Task: estimate the HSE06 result for wurtzite Al0.67Sc0.33N with Si on 2.08% of the cation sites and C on 2.08% of the anion sites (stress-free, one quasi-random Al31Sc16SiCN47 cell).
Answer: low-frequency dielectric constant for E ⊥ c, clamped cell 9.33 and ε33^S (static) 13.23

Task: estimate the PBEsol result for wurtzite Al0.67Sc0.33N with La on 16.7% of the cation sites ((0001) film at -1% biaxial strain, one quasi-random Al24Sc16La8N48 cell) (remark: not checked against measurements).
Answer: low-frequency dielectric constant for E ⊥ c, clamped cell 14.49 and ε33^S (static) 17.36

Task: estimate the HSE06 result for wurtzite Al0.75Sc0.25N doped with 8.33% Lu on the cation sites (stress-free, one quasi-random Al32Sc12Lu4N48 cell).
Answer: low-frequency dielectric constant for E ⊥ c, clamped cell 9.26 and ε33^S (static) 12.85

Task: estimate the r2SCAN+rVV10 result for wurtzite Zn0.67Mg0.33O doped with 4.17% Sr on the cation sites (stress-free, one quasi-random Zn30Mg16Sr2O48 cell) (remark: not checked against measurements).
Answer: low-frequency dielectric constant for E ⊥ c, clamped cell 7.36 and ε33^S (static) 8.47

Task: estimate the r2SCAN+rVV10 result for Zn/Zr co-substituted wurtzite AlN with cation-site fractions of 16.7% Zn and 16.7% Zr ((0001) film at -2% biaxial strain, one quasi-random Al32Zn8Zr8N48 cell) (remark: not checked against measurements).
Answer: low-frequency dielectric constant for E ⊥ c, clamped cell 9.95 and ε33^S (static) 12.93

Task: estimate the LDA result for Mg/Nb co-substituted wurtzite GaN with cation-site fractions of 16.7% Mg and 8.33% Nb (stress-free, one quasi-random Ga36Mg8Nb4N48 cell) (remark: not checked against measurements).
Answer: low-frequency dielectric constant for E ⊥ c, clamped cell 10.74 and ε33^S (static) 12.14

Task: estimate the HSE06 result for Zn/Ge co-substituted wurtzite GaN with cation-site fractions of 8.33% Zn and 8.33% Ge (stress-free, one quasi-random Ga40Zn4Ge4N48 cell) (remark: not checked against measurements).
Answer: low-frequency dielectric constant for E ⊥ c, clamped cell 9.53 and ε33^S (static) 10.66

Q: What does LDA give for wurtzite Al0.67Sc0.33N alloyed with Zn at 8.33% of the metal sites and O at 8.33% of the non-metal sites (stress-free, one quasi-random Al28Sc16Zn4N44O4 cell)?
A: The low-frequency dielectric constant for E ⊥ c, clamped cell is 9.83 and the ε33^S (static) is 16.97.

Q: What does r²SCAN give for Be/Ge co-substituted wurtzite AlN with cation-site fractions of 12.5% Be and 12.5% Ge (stress-free, one quasi-random Al36Be6Ge6N48 cell)?
A: The low-frequency dielectric constant for E ⊥ c, clamped cell is 8.57 and the ε33^S (static) is 9.98.

Task: estimate the r²SCAN result for wurtzite GaN doped with 33.3% In on the cation sites ((0001) film at -3% biaxial strain, one quasi-random Ga32In16N48 cell) (remark: not checked against measurements).
Answer: low-frequency dielectric constant for E ⊥ c, clamped cell 10.02 and ε33^S (static) 11.52

Q: What does r2SCAN+rVV10 give for wurtzite GaN doped with 16.7% La on the cation sites ((0001) film at +3% biaxial strain, one quasi-random Ga40La8N48 cell) (remark: not checked against measurements)?
A: The low-frequency dielectric constant for E ⊥ c, clamped cell is 13.87 and the ε33^S (static) is 14.84.

Q: What does LDA give for wurtzite GaN doped with 16.7% Lu on the cation sites ((0001) film at +2% biaxial strain, one quasi-random Ga40Lu8N48 cell) (remark: not checked against measurements)?
A: The low-frequency dielectric constant for E ⊥ c, clamped cell is 10.82 and the ε33^S (static) is 12.75.

Q: What does LDA give for wurtzite GaN doped with 33.3% Gd on the cation sites ((0001) film at -2% biaxial strain, one quasi-random Ga32Gd16N48 cell) (remark: not checked against measurements)?
A: The low-frequency dielectric constant for E ⊥ c, clamped cell is 12.29 and the ε33^S (static) is 14.12.

Task: estimate the LDA result for wurtzite AlN with Zn on 8.33% of the cation sites and Sn on 8.33% of the cation sites (stress-free, one quasi-random Al40Zn4Sn4N48 cell).
Answer: low-frequency dielectric constant for E ⊥ c, clamped cell 8.78 and ε33^S (static) 10.67

Q: What does r²SCAN give for wurtzite GaN doped with 8.33% Lu on the cation sites ((0001) film at -3% biaxial strain, one quasi-random Ga44Lu4N48 cell) (remark: not checked against measurements)?
A: The low-frequency dielectric constant for E ⊥ c, clamped cell is 9.25 and the ε33^S (static) is 10.66.

Task: estimate the r2SCAN+rVV10 result for Mg/Zr co-substituted wurtzite AlN with cation-site fractions of 12.5% Mg and 12.5% Zr (stress-free, one quasi-random Al36Mg6Zr6N48 cell).
Answer: low-frequency dielectric constant for E ⊥ c, clamped cell 9.00 and ε33^S (static) 12.75

Task: estimate the LDA result for wurtzite-type Al0.67Sc0.33N substituted with beryllium on 12.5% of the cation sites and compensating nitrogen vacancies on 4.17% of the nitrogen sites (stress-free, one quasi-random Al26Sc16Be6N46 cell).
Answer: low-frequency dielectric constant for E ⊥ c, clamped cell 10.24 and ε33^S (static) 16.43

Q: What does LDA give for wurtzite Al0.75Sc0.25N doped with 8.33% Y on the cation sites (stress-free, one quasi-random Al32Sc12Y4N48 cell)?
A: The low-frequency dielectric constant for E ⊥ c, clamped cell is 10.08 and the ε33^S (static) is 14.00.

Task: estimate the r2SCAN+rVV10 result for wurtzite GaN doped with 8.33% In on the cation sites ((0001) film at +1% biaxial strain, one quasi-random Ga44In4N48 cell) (remark: not checked against measurements).
Answer: low-frequency dielectric constant for E ⊥ c, clamped cell 10.14 and ε33^S (static) 11.01

Q: What does LDA give for Sr/Zr co-substituted wurtzite GaN with cation-site fractions of 4.17% Sr and 4.17% Zr (stress-free, one quasi-random Ga44Sr2Zr2N48 cell) (remark: not checked against measurements)?
A: The low-frequency dielectric constant for E ⊥ c, clamped cell is 10.44 and the ε33^S (static) is 11.97.

Task: estimate the LDA result for wurtzite AlN with In on 12.5% of the cation sites and Y on 12.5% of the cation sites (stress-free, one quasi-random Al36In6Y6N48 cell).
Answer: low-frequency dielectric constant for E ⊥ c, clamped cell 9.62 and ε33^S (static) 11.78

Task: estimate the r²SCAN result for wurtzite BeO doped with 16.7% Zn on the cation sites (stress-free, one quasi-random Be40Zn8O48 cell) (remark: not checked against measurements).
Answer: low-frequency dielectric constant for E ⊥ c, clamped cell 7.47, ε33^S (static) 8.39, high-frequency relative permittivity ε∞ perpendicular to c 3.13 and extraordinary component of the high-frequency dielectric tensor, E ∥ c 3.20

Q: What does r²SCAN give for wurtzite AlN with Ga on 12.5% of the cation sites and Gd on 12.5% of the cation sites (stress-free, one quasi-random Al36Ga6Gd6N48 cell)?
A: The low-frequency dielectric constant for E ⊥ c, clamped cell is 9.31 and the ε33^S (static) is 10.97.

Q: What does LDA give for wurtzite AlN with Hf on 8.33% of the cation sites and C on 8.33% of the anion sites (stress-free, one quasi-random Al44Hf4C4N44 cell)?
A: The low-frequency dielectric constant for E ⊥ c, clamped cell is 8.99 and the ε33^S (static) is 13.85.

Task: estimate the LDA result for wurtzite AlN with La on 25% of the cation sites, with the dopants filling whole columns along c (stress-free, Al36La12N48 cell).
Answer: low-frequency dielectric constant for E ⊥ c, clamped cell 14.28 and ε33^S (static) 14.83

Q: What does PBEsol give for wurtzite AlN with Zr on 12.5% of the cation sites and compensating vacancies on 4.17% of the cation sites (stress-free, one quasi-random Al40Zr6N48 cell)?
A: The low-frequency dielectric constant for E ⊥ c, clamped cell is 9.44 and the ε33^S (static) is 14.37.

Task: estimate the HSE06 result for Ca/Ti co-substituted wurtzite AlN with cation-site fractions of 25% Ca and 25% Ti (stress-free, one quasi-random Al24Ca12Ti12N48 cell).
Answer: low-frequency dielectric constant for E ⊥ c, clamped cell 10.73 and ε33^S (static) 13.25

Q: What does PBEsol give for Sc-doped wurtzite AlN with Sc on 25% of cation sites, confined to alternate (0001) planes (stress-free, Al36Sc12N48 cell)?
A: The low-frequency dielectric constant for E ⊥ c, clamped cell is 9.72 and the ε33^S (static) is 11.81.

Task: estimate the r²SCAN result for Zn/Ti co-substituted wurtzite AlN with cation-site fractions of 16.7% Zn and 16.7% Ti ((0001) film at +2% biaxial strain, one quasi-random Al32Zn8Ti8N48 cell) (remark: not checked against measurements).
Answer: low-frequency dielectric constant for E ⊥ c, clamped cell 10.40 and ε33^S (static) 13.42

Q: What does r²SCAN give for Sc-doped wurtzite GaN with Sc on 50% of cation sites, confined to alternate (0001) planes (stress-free, Ga24Sc24N48 cell) (remark: not checked against measurements)?
A: The low-frequency dielectric constant for E ⊥ c, clamped cell is 11.78 and the ε33^S (static) is 13.27.

Task: estimate the PBEsol result for La-doped wurtzite AlN with La on 8.33% of cation sites, confined to alternate (0001) planes (stress-free, Al44La4N48 cell).
Answer: low-frequency dielectric constant for E ⊥ c, clamped cell 10.12 and ε33^S (static) 11.29

Q: What does LDA give for wurtzite-type AlN substituted with magnesium on 18.8% of the cation sites and compensating nitrogen vacancies on 6.25% of the nitrogen sites (stress-free, one quasi-random Al39Mg9N45 cell)?
A: The low-frequency dielectric constant for E ⊥ c, clamped cell is 8.43 and the ε33^S (static) is 10.56.